Calculated properties

formula  space group  system  method  remark  result
Ge3Se2Te  P21/m  -  optB86b-vdW  doubtful: it includes the strain energy of another functional's geometry  energy of formation -0.21 eV per atom
SrCu2In2  I4/mmm  -  GGA-PBEsol  -  density 6.884 g/cm³; mean distance to the nearest neighbour 2.718 Å; lattice constant a 4.383 Å; lattice constant c 11.16 Å; mean distance from the Cu site to its 5 nearest neighbours 2.645 Å
MgSnO₃ (magnesium metastannate)  C2/m  -  GGA-PBEsol  -  volume 11.9 Å³ per atom
LuScAl4S8  C2/m  on the lattice of LuScIn4S8  HSE  -  computed band gap 0.00 eV